- Ga6LaCa2 [P6/mmm]: r2SCAN meta-GGA electronic density of states near the Fermi level (within about 0.2 eV) 0.376 states/eV per atom, G_VRH 46.33 GPa, aggregate Young's modulus Y (VRH) 110.2 GPa, C11 153.2 GPa, C12 37.79 GPa, C13 19.15 GPa
- TiRb2F5(0 1 0) [Immm], slab thickness = 15.8 Å: r2SCAN+D3(BJ)-ATM electronic density of states near the Fermi level (within about 0.2 eV) 0.131 states/eV per atom, spin polarization around the Fermi energy 100 %, largest atomic spin magnetic moment 0.865 μB
- ZnAgHf, (11-20) slab, about 9 Å thick, with magnesium in place of the outermost silver: DFT (PBEsol) electronic density of states near the Fermi level (within about 0.2 eV) 0.687 states/eV per atom
- InCuAgAu(11-20) [P3m1], slab thickness = 8.9 Å: r2SCAN+SOC (remark: doubtful) electronic density of states near the Fermi level (within about 0.2 eV) 0.363 states/eV per atom